formula; symmetry; case; method; remark; net magnetic moment [μB/atom]
NbCo; Pm-3m; keeping the CoV lattice; MS1; -; 0.88
CoCaS2O8; C2/m; -1% strain applied along the [100] axis; PBEsol; -; 0.25
Zn4Fe3Mn2; P-3m1; at 12 GPa; HSE06; -; 1.71
Al7Ni2Co3Pt2; P2/m; +3% shear, axes [010] and [100]; PBEsol; -; 0.12
Co3Mn2Pd2Ni; P-4m2; -; PBEsol; -; 1.56
hexagonal MnRb2F6; -; FM; WC; -; 0.33
MoCo; Pm-3m; on the lattice of TiCo; r²SCAN; -; 1.20
V2MnBaK2O8; P-3m1; -2% equibiaxial strain in (11-20); r2SCAN+SOC; -; 0.36
VNb2ZrN4; P2/m; ferromagnetic (010) planes stacked antiferromagnetically; PBEsol; -; 0.00
Cs4CrSnBr12; R-3m; -; HSE06; -; 0.11
C16Co2F24Se8; P-1; keeping the C16Co2F24S8 lattice; LDA; -; 0.00
FeCo4Ga3; P4/mmm; -; LDA; -; 0.64
MgV2O4; Cmcm; spins ferromagnetic; r²SCAN; -; 0.57
Pb4Fe; P4/mcc; keeping the FeSn4 lattice; MS1; -; 0.46
Co4PdFe; Cm; -; HSE06; -; 1.87
V2CdO4; Cmcm; -; r²SCAN; "not the ground state; doubtful: it relaxed to a cell whose proportions differ from the given one's by over 8%"; 0.57